Calculated properties

A neutral vacancy on the indium sublattice (site 4 of 4) in In7NP6 (space group Imm2) (periodic cell with 28 atoms) was studied in DFT (PBEsol) (remark: doubtful: the moment doesn't fit the electron count, so bands are partly filled on this k-mesh), where its theoretical E_LUMO − E_HOMO equals 0.000 eV.
Within HSE06 hybrid DFT, the (101) LiBiF4 surface (space group I41/a) (slab thickness = 14.3 Å) is found to have a theoretical energy band gap of 6.34 eV.
Nitrogen incorporated on the phosphorus sublattice (site 2 of 2) in GaAl5P3Sb3 (space group Pmm2) (sublattice concentration 1/6) was studied in SevenNet-l3i5+D3(BJ) (machine-learned potential), where its substitution energy equals -0.13 eV.
Neutral antisite germanium on the iodine sublattice (next to 1 Ge and 2 Sr) in a sheet of SrGe2I6 (periodic cell with 27 atoms) was studied in HSE12s (remark: doubtful), where its conduction band minimum below the vacuum level equals 4.49 eV.